Crystal  Symmetry  Theory  Remark  E<sub>form</sub> [eV per atom]  measured
Ag<sub>2</sub>GeS<sub>3</sub>  Cc  DFT-PBEsol  doubtful: it includes the strain energy of another functional's geometry  -0.2  Ag2GeS3 (Cmc21): formation enthalpy -198 kJ/mol (298 K, EMF)
hafnium selenide (HfSe<sub>2</sub>)  Fm-3m  DFT (LDA)  -  -1.0  -
zinc tin oxide (ZnSnO<sub>3</sub>)  C2/m  PBE+D3  doubtful: it includes the strain energy of another functional's geometry  -1.6  -
Ti3WSi8  Amm2  DFT-r2SCAN  -  -0.4  -
CuInAg intermetallic  I4mm  PET-OMAD-S (machine-learned potential)  doubtful: it includes the strain energy of another functional's geometry  0.0  -
MgFe2B2  I4/mmm  DFT-PBE  not the ground state  -0.2  -
MgGeZnO<sub>3</sub>  P3m1  DFT-PBE  doubtful: it includes the strain energy of another functional's geometry  -1.5  -
Fe2CoPd2  I4mm  PET-OMat-S (machine-learned potential)  -  0.0  -